Computed values

compound; symmetry; case; functional; remark; result
hexagonal SiC; P6₃mc; interstitial H at the Si core of the Frank partial of vacancy type, 4H polytype, b = 1/4[0001], ξ along ⟨11-20⟩, faulted (0001) plane, lowest-energy core among those searched, 12.3 Å line length per defect; r2SCAN; not checked against measurements; "(+1/0) transition level above the bulk valence band maximum for the defect at the dislocation core 1.23 eV; (0/-1) transition level above the bulk valence band maximum for the defect at the dislocation core 1.46 eV; Fermi level above the bulk VBM at which the defect in the bulk changes between charge states +1 and -1 1.35 eV"
cubic Si; Fd-3m; Si-site Mg impurity at the 90-degree Shockley partial dislocation, Burgers vector 1/6⟨112⟩, line along ⟨110⟩, glide plane (111), core structure: glide set, with the double-period reconstruction, one defect per 15.4 Å of line; r2SCAN; not checked against measurements; "(0/-1) transition level above the bulk valence band maximum for the defect at the dislocation core 0.48 eV; Fermi level above the bulk VBM at which the defect in the bulk changes between charge states +1 and 0 0.08 eV; Fermi level above the bulk VBM at which the defect in the bulk changes between charge states 0 and -1 0.28 eV; Fermi level above the bulk VBM at which the defect in the bulk changes between charge states -1 and -2 0.60 eV"
hexagonal GaN; P6₃mc; substitutional Na on the Ga site at a mixed-type threading dislocation with b = a + c, 1/3⟨11-23⟩ dislocation on (1-100), line parallel to [0001], energetically preferred core among those found, defect–defect distance along the line 10.4 Å; HSE06 on r²SCAN geometries; not checked against measurements; "Fermi level above the bulk VBM at which the defect in the bulk changes between charge states 0 and -1 0.97 eV; Fermi level above the bulk VBM at which the defect in the bulk changes between charge states -1 and -2 1.07 eV"
cubic C; Fd-3m; C-site B impurity at the 90-degree Shockley partial dislocation, Burgers vector 1/6⟨112⟩, line along ⟨110⟩, glide plane (111), core structure: glide set, with the double-period reconstruction, one defect per 10.1 Å of line; r2SCAN; not checked against measurements; (0/-1) transition level above the bulk valence band maximum for the defect at the dislocation core 0.09 eV
cubic GaAs; F-43m; Mn substituting for Ga at the As core of a 30° Shockley partial, Burgers vector 1/6⟨112⟩, line along ⟨110⟩, glide plane (111), core structure: glide set, with its core atoms paired along the line, one defect per 16.0 Å of line; r2SCAN; "not checked against measurements; includes the potential of a charged line, which depends on the cell"; (0/-1) transition level above the bulk valence band maximum for the defect at the dislocation core 0.24 eV
cubic GaP; F-43m; nickel interstitial at the P-core 30-degree Shockley partial, Burgers vector 1/6⟨112⟩, line along ⟨110⟩, glide plane (111), core structure: glide set, with its core atoms paired along the line, one defect per 15.4 Å of line; HSE06 on r²SCAN geometries; "not checked against measurements; includes the potential of a charged line, which depends on the cell"; (0/-1) transition level above the bulk valence band maximum for the defect at the dislocation core 0.76 eV